Calculated properties

Task: estimate the GGA-PBEsol result for KMg4Sb3 [R-3m] (remark: without LO-TO splitting).
Answer: top zone-centre optical mode 303 cm⁻¹

Q: What does r²SCAN+rVV10 give for monoclinic Mn3 S2 Te2 Zn1 [No. 6] (+2.4% shear strain between [001] and [010])?
A: The maximum local spin moment is 4.430 μB.

Q: What does PBEsol+DMFT give for orthorhombic Al5 Mo1 [No. 38]?
A: The calculated E<sub>g</sub> is 0.0 eV.

Q: What does HSE give for hexagonal Au5 Mn1 [No. 189]?
A: The bulk elastic modulus is 133 GPa.

Q: What does GGA-PBEsol give for orthorhombic Mo2 N2 Ru1 Ti1 [No. 44]?
A: The density of states within about 0.2 eV of the Fermi energy is 0.544 states/eV per atom, the G<sub>VRH</sub> is 121.2 GPa, the VRH Young's modulus is 317.8 GPa, the intraband plasma frequency ω<sub>p</sub> (isotropic average) is 3.150 eV, the ρ<sub>0λ</sub> averaged over transport directions is 15.60 10⁻¹⁶ Ω m² and the Hill-averaged Poisson ratio is 0.311.

Task: estimate the DD-r²SCANH result for monoclinic Cl1 O2 Rb1 [No. 15].
Answer: calculated direct gap E<sub>g</sub>,dir 7.774 eV

Q: What does r²SCAN give for CaSc2Ir3 [P4/mmm]?
A: The formation energy is -0.8 eV per atom.

Task: estimate the PET-OMAD-S (machine-learned potential) result for HfMoGaC [P-3m1].
Answer: bulk elastic modulus 161 GPa

Task: estimate the r²SCAN result for NbV2Si6 [C222].
Answer: volume per atom 13 Å³/atom

Q: What does r²SCAN+rVV10+SOC give for cubic Hg1 Pb3 Se4 [No. 215]?
A: The volume per atom is 36 Å³/atom.

Q: What does DFT-LDA give for monoclinic As1 At1 S1 [No. 11] (remark: doubtful)?
A: The m<sub>h</sub>* (harmonic average over directions) is 0.515 m_e.

Q: What does HSE give for monoclinic Cu2 O6 Rb1 Sc3 [No. 12] (remark: doubtful: the cell and its end members may not have kept one structure)?
A: The mixing enthalpy with respect to R-3m ScCuO<sub>2</sub> and R-3m ScRbO<sub>2</sub> is 129.9 meV atom⁻¹.